Computed values

## mono-H-terminated Si(100)-(2×1) (one H bonded to each dimer atom), etch step (*Si)2(*SiH)SiF + HF(g) → (*Si)2SiF2 + *SiH2 (HF breaking the Si-Si dimer bond; biaxially strained by -2%), 1.14 nm² surface cell
ωB97M-V//r2SCAN+rVV10 results
remark: not checked against measurements
initial-state adsorption energy E_ads (negative values indicate binding): -0.37 eV
reaction energy referenced to the separated reactants: -1.56 eV